We ran DFT (r2SCAN) on ordered Mg₀.₅Zn₀.₅O [R3m] (at p = 2 GPa) and found that its unit-cell parameter a is 3.214 Å, its c-axis length is 15.64 Å, its volumetric mass density is 4.331 g/cm3, its avg. NN distance r_NN is 1.958 Å, its shortest O–X distance (X in the first shell) is 1.953 Å and its longest O bond length in the first coordination shell is 1.977 Å.